According to r2SCAN, Li2AgTaTe4 in P-42m has a bulk modulus of 11 GPa.